At the PBEsol level, La1 Ru3 Si2 in #191 (remark: doubtful: the average over energy may be far from the value at the Fermi level itself, and can even change the other way) shows a near-Fermi-level density of states (DOS, window half-width ≈ 0.4 eV) of 0.845 states/eV per atom. According to r2SCAN, Ru-site Ga in rutile-type RuO2 (1/8 substitution) has a near-Fermi-level density of states (DOS, window half-width ≈ 0.4 eV) of 0.582 states/eV per atom.